r2SCAN+rVV10 run on free-standing (001) slab of polar orthorhombic (Pca21) HfO2 with 6 cation layers, polar axis c, 1×2 cell, with 2 × (OH⁻ added on the positive face and H⁺ added on the negative face), doped with 1 N for O and 1 F for O per 52 Å² cell, dopants in the outermost cation layer at the polarization's positive face (remark: not checked against measurements; includes a lasting rearrangement of the host; sensitive to the arrangement of H; the k-mesh can miss a band edge) finished: electron affinity (positive polarization face) = 2.16 eV, electron affinity E_vac − E_C on the side with negative bound polarization charge = 1.64 eV
B2GP-PLYP-D3(BJ)//ωB97X-D3(BJ) run on gaseous ZrCl3(NiPr2), name: trichloro(diisopropylamido)zirconium (remark: not checked against measurements) finished: IP_vert = 8.86 eV, adiabatic ionisation energy = 8.30 eV, electron affinity at the fixed neutral geometry = 0.27 eV, EA (adiabatic) = 0.89 eV, anion VDE = 1.44 eV
r2SCAN+rVV10 run on SiMe3(NHSiMe3) adsorbed on α-cristobalite SiO2(101) with 4.9 F per nm², coverage 0.61 per nm², intact finished: sum of the net atomic Bader charges over the adsorbate = 0.04 e, vacuum energy level shift on adsorption = -0.11 eV
r²SCAN run on Zr segregant at the Ta-terminated Rh(111)/WC-type TaN(0001) coincidence interface, one solute atom per 1.00 nm², matched at 16:13 surface cells, rotated by 13.9°, TaN strained by 1.5% and 1.5% (remark: not checked against measurements; an idealized interface, with no sites tried inside the TaN; the host has moments that may be an artifact; the conductor would break within itself first) finished: free-surface segregation energy of a solute from a substitutional site in bulk Rh to the Rh fracture surface (negative if bound) = -0.33 eV
HSE06 run on silicon, Te_Si–Pt_Si, net spin 1 μB at charge +1 and 0 μB at charge 0 (remark: the spin is unsure; such values missed their lab check) finished: PL band width W(0 K) for electron capture by the +1 state = 0.10 eV, emission linewidth at 0 K for hole capture by the 0 charge state = 0.12 eV
TASK run on H_i in the interfacial region of HfO2 on Si(001), 0.7 Å into the amorphous HfO2 from interface 1, the upper (001) face of Si against HfO2, bonded to 1 O at charge +1, bonded to 1 Hf + 1 Si at charge -1 (remark: one site in one model; one charge is only metastable; its rebonding leaves an atom further out short of a bond; the same calculation in HSE06 missed its lab check) finished: (0/-1) charge transition level above the Si VBM = -0.11 eV
r²SCAN run on amorphous In-Ga-Zn-O (In:Ga:Zn = 3:1:1), O atom (bonded to 2 In and 1 Zn; 2.31 Å from the defect) at an O vacancy holding one H (charge +1; as H on metal; the missing O was bonded to 2 In and 2 Zn; nearest metals Zn at 1.5 Å, In at 2.2 Å, In at 2.3 Å, Zn at 2.3 Å and Zn at 3.4 Å) (remark: not checked against measurements; a learned potential made the glass; without the cell's charged background, about 0.2 eV higher per unit of positive charge; with the core hole its sign may differ) finished: O 1s XPS binding energy shift (initial-state approximation) referenced to the mean of all O sites in the defect-free film = 0.19 eV, initial-state O 1s core-level shift (CLS) from the same atom's binding energy in the pristine structure = 0.27 eV
ωB97M-V//ωB97X-D3(BJ) run on the gas-phase dissociation Co(C2Me2)(CO)2(NO)⁺ → Co(C2Me2)(CO)2 + NO⁺, C2Me2: 2-butyne (remark: not checked against measurements; spin-contaminated) finished: dissociation energy at 0 K = 3.61 eV
rev-vdW-DF2 with HSE06 band edges run on hawleyite (cadmium sulphide), Pd_Cd center, with the pure elements as reservoirs (remark: not checked against measurements) finished: defect formation energy E^f for a mid-gap Fermi level = 2.40 eV, lowest-formation-energy charge state at midgap = 0.00 e
binary-encounter-Bethe (BEB) theory on G0W0 levels//ωB97X-D3(BJ) run on gaseous InMe(NEtMe), name: (ethylmethylamido)(methyl)indium (remark: this method missed its lab check) finished: peak total electron-impact ionisation cross-section = 20.1 Å²
RPBE//rev-vdW-DF2 run on elementary step SiH3Cl* → SiH3* + Cl* on CoSi2(111) (Si termination) with 1,4-diisopropyl-1,4-diazabutadiene pre-adsorbed at 0.7 per nm², 1.49 nm² cell, iPr-dad: 1,4-diisopropyl-1,4-diazabutadiene (remark: the reactant is unbound in this method, so this means little) finished: activation energy from the adsorbed reactant = 1.06 eV
ωB97M-V/SMD//B3LYP-D4 run on intermediate of H2F3⁻-mediated Si-O bond cleavage in Si(CH3)2(OH)-OSi(OH)3, a cluster model of low-k organosilicate glass, in aqueous solution, 3 further explicit waters, etchant at 1 mol/L, associative path; at this point: adduct finished: Si–O(leaving group) Wiberg bond index = 0.32, central Si atomic charge (IAO) = 1.70 e, IAO charge on the leaving O = -0.88 e, Wiberg bond order of the new Si–F bond = 0.43